DFT results

According to HSE, P in place of As at the interface of In0.25Ga0.75As on GaAs(001) (1.56×10¹⁴ per cm²) has an E_rel (As site, GaAs interior, main interface site = 0) of 0.01 eV, a relative energy E_rel at the arsenic site in the 4th atomic plane of GaAs (main interface site as reference) of 0.01 eV, a relative energy when substituting for As in the first In0.25Ga0.75As atomic layer (main interface site = 0) of 0.00 eV and an E_rel (As site, In0.25Ga0.75As interior, main interface site = 0) of 0.00 eV.
According to r2SCAN+rVV10, face-centered cubic Al(110) on top of cubic InP(110) (remark: this method failed a lab check: work of separation) has a work of separation of 1.03 J/m2.
At the HSE06 + SOC level, the Ga0.875Al0.125N/Al0.9375In0.0625N heterojunction, strained to AlN (0001) (remark: this method failed a lab check: barrier for holes) shows a valence band offset of the first layer with respect to the second layer of 0.579 eV.
According to r2SCAN+rVV10 with HSE06 band edges, Co(0001) bonded to corundum-structured In2O3(11−20) has a barrier height Φ_Bn of -0.54 eV.
According to HSE, interfacial nitrogen impurity on silicon lattice sites, Y3Si5(0001) on Si(111) (1.3·10¹⁴ at./cm²) (remark: another sort of site lies lower; a lone dopant may differ; an idealized interface; the same calculation in r2SCAN failed its lab check) has an n-type Schottky barrier Φ_Bn of 0.19 eV and a valence-band Schottky barrier of 0.96 eV.
According to a dielectric-dependent hybrid + SOC, the β-Ga1.25Al0.75O3/β-Al0.5In0.25Ga1.25O3 heterojunction, strained to β-Al0.5In0.25Ga1.25O3 (001) has a conduction band offset of the second layer with respect to the first layer of -0.418 eV, a theoretical E_g(first layer) of 5.611 eV and a theoretical E_g(second layer) of 5.105 eV.
At the r2SCAN with HSE06 band edges level, the Be4B/AlN(10-10) interface (remark: this method failed its lab check) shows a barrier height Φ_Bn of 2.83 eV and a barrier height Φ_Bp of 2.77 eV.
According to r²SCAN, Ge-for-Ga/In substitution at the TiN(001)/In0.5Ga0.5As(001) heterointerface (1.44·10¹⁴ at./cm²) (remark: an idealized interface; this method failed its lab check on Si and Ge) has an E_rel (In site, In0.5Ga0.5As interior, main interface site = 0) of 0.41 eV, an E_rel (Ga site, In0.5Ga0.5As interior, main interface site = 0) of 0.41 eV, a substitutional impurity energy on the gallium site in the sixth atomic plane of In0.5Ga0.5As, referenced to the principal interface site of 0.33 eV, a relative energy E_rel at the indium site in the 4th atomic plane of In0.5Ga0.5As (main interface site as reference) of 0.12 eV, a relative energy E_rel at the gallium site in the 4th atomic plane of In0.5Ga0.5As (main interface site as reference) of 0.25 eV and a solute energy relative to the main interface site (substituted for Ga, second atomic layer on the In0.5Ga0.5As side) of 0.00 eV.